According to r2SCAN on r2SCAN+rVV10 geometries, a freestanding (110)-oriented monoclinic HfO$_{2}$ (P21/c) thin film with a thickness of 8 cation layers (with 1 × (O replaced by NH) on each face per 38 Å² cell) (remark: not checked against measurements; sensitive to the arrangement of H) has an unsigned vacuum potential jump ΔV$_{vac}$ between opposite faces of 0.00 eV. According to r2SCAN+rVV10, a free-standing (110) film of 8 cation layers cut from monoclinic (P21/c) ZrO2 (with 3 H2O taken up on each face per 39 Å² cell) (remark: not checked against measurements; sensitive to the arrangement of H) has an unsigned vacuum potential jump ΔV$_{vac}$ between opposite faces of 0.01 eV and a change in ionization potential relative to the bare film (from the bulk VBM, averaged over both surfaces) of 0.15 eV. At the r2SCAN+rVV10 level, a Pca2_1 Hf$_{0.5}$Zr$_{0.5}$O$_{2}$ (110) slab in vacuum (8 cation layers) (polar axis c, Hf and Zr in alternate planes, with 1 × (O replaced by NH) on each face per 37 Å² cell) (remark: not checked against measurements; sensitive to the arrangement of H) shows an unsigned vacuum potential jump ΔV$_{vac}$ between opposite faces of 0.01 eV and a change in ionization potential relative to the bare film (from the bulk VBM, averaged over both surfaces) of -0.12 eV.